DFT results

1. Ta3Be2 in P4/mbm: RPBE (remark: not checked against measurements) squared Drude plasma frequency (ħω_p)² along a 15.8 eV², squared Drude plasma frequency (ħω_p)² along c 29.9 eV²
2. gas-phase reaction Rh(EtCp)(cod) + H2 → RhH(cod) + EtCpH, cod: 1,5-cyclooctadiene: transition-state theory on CCSD(T)//PBE0-D3(BJ) (remark: not checked against measurements; the saddle lies below the separated products; oxidative addition wasn't searched) log10(k′/s⁻¹), with k′ the pseudo-first-order rate constant at 100 Pa co-reactant and 200 °C -14.9, log10(k′/s⁻¹), with k′ the pseudo-first-order rate constant at 100 Pa co-reactant and 300 °C -11.6, log10(k′/s⁻¹), with k′ the pseudo-first-order rate constant at 100 Pa co-reactant and 400 °C -9.3